compound; space group; case; functional; atomic volume [Å³ per atom]
GaB5As6; Pmm2; -2% uniaxial strain along [001]; GFN1-xTB (tight binding); 14.5
LaYS3; P3m1, no. 156; -; LDA; 23.5
AgPdNi2Si4; Pm, no. 6; -; BLYP; 15.3
SnMgO2; P4/nmm, no. 129; -; PBE+D3(BJ); 14.4
CdSnSe2; P4mm, no. 99; -; rVV10; 28.7
CrMnS2; Imm2, no. 44; -; PBE; 15.6
NiPt; P-3m1, no. 164; -; SevenNet-l3i5 (machine-learned potential); 14.2
BiVS4; P2/m; -; PBE+D3(BJ); 20.2